DFT results

Q: What does HISS+SOC give for Mo3SnS7Te [#156] (under uniaxial strain of +1% in the [1-100] direction)?
A: The calculated band gap is 0.00 eV.

Task: estimate the optB88-vdW result for LaW2Al4 [#139].
Answer: calculated band gap 0.00 eV

Task: estimate the RPA@r2SCAN result for beryllia (BeO) [#87].
Answer: energy relative to zinc blende 108.3 meV atom⁻¹

Q: What does HISS give for L12 VRh3 (remark: without LO-TO splitting)?
A: The highest phonon wavenumber at q = 0 (without LO–TO splitting) is 258 cm⁻¹.

Task: estimate the DD-r2SCANH result for Cd2Ge2AsP3 [#5] (under uniaxial strain of -2% in the [100] direction).
Answer: calculated band gap 1.37 eV

Task: estimate the MACE-MPA-0 (machine-learned potential) result for Na2BaPtO4 [#119].
Answer: elastic modulus C11 28.60 GPa, elastic modulus C12 152.2 GPa, elastic modulus C13 29.06 GPa, elastic modulus C33 92.88 GPa and elastic modulus C44 15.13 GPa

Task: estimate the r2SCAN result for MnFeInGa [#47].
Answer: average DOS within approximately ±0.2 eV of the Fermi level 0.372 states/eV per atom, average band velocity magnitude at E_F 6.382 10⁵ m/s, spin polarization around the Fermi energy -11.32 % and largest local magnetic moment (spin contribution) 3.681 Bohr magnetons

Task: estimate the PBEsol result for In3Al2AsSb4 [#160].
Answer: lowest ω_opt(Γ) (< 0 if imaginary) 26.74 cm⁻¹

Task: estimate the PBEsol result for Al5BN6 [#157] (under uniaxial strain of +3% in the [0001] direction).
Answer: lowest ω_opt(Γ) (< 0 if imaginary) 245.3 cm⁻¹, lattice thermal conductivity (κ_xx + κ_yy + κ_zz)/3 at room temperature 108.5 W/m·K, κ_L perpendicular to c at room temperature 108.3 W/m·K, lattice thermal conductivity parallel to c (300 K) 108.8 W/m·K and average lattice thermal conductivity of the isotopically pure crystal at room temperature 109.1 W/m·K

Task: estimate the OFR2 result for NbSn2 [I4/mcm].
Answer: enthalpy of formation -0.11 eV atom⁻¹

Task: estimate the PBEsol result for InGaSb2O8 [#2] (remark: doubtful).
Answer: orientationally averaged electronic relative permittivity ε_r,∞ 4.750 and n_avg (long-wavelength limit, mean over directions) 2.179

Q: What does HSE06 give for Sr2AgCd [#38] (in the Sr2AgZn lattice)?
A: The average DOS within approximately ±0.2 eV of the Fermi level is 0.612 states/eV per atom and the average band velocity magnitude at E_F is 4.981 10⁵ m/s.

Task: estimate the r2SCAN+D3(BJ)-ATM result for Ba2LaO3F [P4/nmm].
Answer: m_h* (harmonic average over directions) 1.269 m_0

Q: What does SevenNet-0 (machine-learned potential) give for MoPt5 [#65]?
A: The atomic volume is 15.7 Å3/atom.

Q: What does PBEsol give for La2PdZnAs2O2 [#115]?
A: The atomic volume is 18.1 Å3/atom.

Task: estimate the PBEsol result for Y4Te3Se2S2 [#5].
Answer: atomic volume 27.7 Å3/atom

Q: What does PBEsol give for Cs2BaCl2Br2 [#139] (remark: doubtful)?
A: The m_h* (harmonic average over directions) is 2.214 m_0.

Q: What does PET-MAD-S 1.6 (machine-learned potential) give for CuSnAsTe [#160] (remark: without LO-TO splitting)?
A: The highest phonon wavenumber at q = 0 (without LO–TO splitting) is 219 cm⁻¹.

Task: estimate the r2SCAN result for NbNi2Si3 [#115] (in the VNi2Si3 lattice).
Answer: lowest ω_opt(Γ) (< 0 if imaginary) 159.5 cm⁻¹

Q: What does PET-OMat-S (machine-learned potential) give for La2CuGa [#25]?
A: The G_Hill is 19.35 GPa, the E_Hill is 50.36 GPa, the Poisson's ratio (Hill) is 0.301, the speed of sound (longitudinal, polycrystalline) is 3.151 km/s, the isotropic aggregate V_S is 1.681 km/s and the θ_D from elastic constants is 191.4 K.

Q: What does PBEsol give for Ta2Nb4CN2 [#5]?
A: The θ_D from elastic constants is 521.6 K.

Q: What does r2SCAN+rVV10 give for Co2P2SeS [P21]?
A: The ΔH_mix relative to CoPSe (P213) and CoPS (P213) is 14.81 meV atom⁻¹.

Q: What does optPBE-vdW give for Cu2B2STeSe2 [#5]?
A: The atomic volume is 17.9 Å3/atom.

Q: What does MACE-MPA-0 (machine-learned potential) give for BaCaSr4In2O2 [#139]?
A: The atomic volume is 28.7 Å3/atom.

Q: What does r2SCAN give for Zr2WN3 [#164]?
A: The average DOS within approximately ±0.2 eV of the Fermi level is 0.445 states/eV per atom, the direction-averaged ω_p is 7.167 eV, the ω_p (basal plane) is 7.244 eV, the c-axis Drude plasma frequency is 7.011 eV, the mean ρ_0 × λ over crystal directions is 7.157 10⁻¹⁶ Ω m² and the ρ_0λ within the basal plane is 6.621 10⁻¹⁶ Ω m².

Task: estimate the r2SCAN result for CaMg2NBi [#123].
Answer: density 5.403 g cm⁻³, average nearest-neighbor distance 2.444 angstrom, unit-cell parameter a 4.433 angstrom, lattice parameter c 4.875 angstrom and mean distance between the bismuth site and the 12 closest atoms 3.241 angstrom

Q: What does PBEsol give for Ag2GaBTeSe3 [#1] (remark: doubtful)?
A: The orientationally averaged electronic relative permittivity ε_r,∞ is 10.57 and the n_avg (long-wavelength limit, mean over directions) is 3.251.

Q: What does PBEsol give for Sc3Hf2ZrIr6 [C2/m]?
A: The speed of sound (longitudinal, polycrystalline) is 4.594 km/s, the isotropic aggregate V_S is 2.313 km/s and the θ_D from elastic constants is 302.0 K.

Experiment gives unstrained SiC (3C, F-43m) a smallest direct gap of 6.0 eV (298 K).
Q: What does r2SCAN give for 33R-SiC [R3m] (+3% biaxial strain in the (0001) plane)?
A: The calculated E_g (direct) is 3.437 eV.

Task: estimate the LDA result for MgScAlS4 [Imma].
Answer: m_h* (harmonic average over directions) 0.583 m_0

Task: estimate the PBEsol result for η-AuSn4 [#68] (under uniaxial strain of +0.8% in the [001] direction).
Answer: average DOS within approximately ±0.2 eV of the Fermi level 0.448 states/eV per atom, strain energy per atom 0.253 meV atom⁻¹ and axial stress under uniaxial loading (tensile positive) 0.503 GPa

Q: What does PBEsol give for LaZnSi [#194]?
A: The lowest ω_opt(Γ) (< 0 if imaginary) is 102.4 cm⁻¹, the ρ_ab (phonon-limited, 300 K) is 42.68 μΩ·cm, the c-axis electron-phonon resistivity at room temperature is 74.28 μΩ·cm, the λ_ep is 0.468 and the electron MFP at room temperature is 3.425 nm.